Simulation summary

HSE06 hybrid DFT gives BaYAgTe2Se in Cmcm a calculated band gap of 1.5 eV.
r2SCAN shifted to the HSE06 gap predicts that Li4ZnNpO6 in C2 has an onset of direct absorption at 1 per μm of 4.19 eV, a calculated onset above band gap of 0.30 eV, an onset of direct absorption at 10 per μm of 4.67 eV, a direct absorption at 589 nm of 0.00 per μm and an efficiency of an ideal solar cell 0.5 μm thick by direct absorption of 0.0 %.